Q: What does HSE06 give for the In(Si) defect in W₄C₃Si (space group #194) (dopant: In, 25%)?
A: The electronic density of states near the Fermi level (within about 0.4 eV) is 0.366 states/eV per atom.

Q: What does TASK give for hexagonal HoH₃O₃?
A: The largest atomic spin magnetic moment is 3.886 μ_B.

Q: What does TM give for Ru₂GeSi (space group #225)?
A: The electronic density of states near the Fermi level (within about 0.2 eV) is 0.178 states/eV per atom and the mean Fermi speed is 8.710 10⁵ m/s.

Q: What does PBEsol give for Pd₁₃Sn₂ intermetallic (space group #2)?
A: The cell volume per atom is 15.1 Å³ per atom.

Task: estimate the PBEsol result for the Te(Sb) defect in Ga₅AlP₄Sb₂ (space group #25) (1 out of 8).
Answer: energy of substitution 0.26 eV

Task: estimate the PET-OMat-S (machine-learned potential) result for Sc3Ga (space group P63/mmc).
Answer: enthalpy of formation -0.33 eV/atom

Q: What does PET-OMat-S+D3(BJ) (machine-learned potential) give for the P(Te) defect (next to 2 Cd and 2 Zn) in Cd₃Zn₂SeTe₄ (space group #22) (1 out of 12)?
A: The energy of substitution is 0.87 eV.

Q: What does CHGNet 0.3.0 (machine-learned potential) give for Na₂UO₃ (sodium uranium oxide) (space group #12)?
A: The cell volume per atom is 14.5 Å³ per atom.

Task: estimate the PBEsol result for Ca₂PdPt₅Al₄ intermetallic (space group #65).
Answer: cell volume per atom 17.4 Å³ per atom

Task: estimate the PBEsol result for Ni substituting for Zn in Zn2AlTe4 (space group P-42m) (1 in 8).
Answer: electronic density of states near the Fermi level (within about 0.4 eV) 0.499 states/eV per atom

Task: estimate the WC result for LiRuO3 (space group C2/m).
Answer: electronic density of states near the Fermi level (within about 0.4 eV) 0.459 states/eV per atom

Q: What does r²SCAN+D3(BJ) give for TaTe₂H (space group #160)?
A: The calculated widest gap in the density of states around EF is 1.482 eV and the calculated E_LUMO − E_HOMO is 1.482 eV.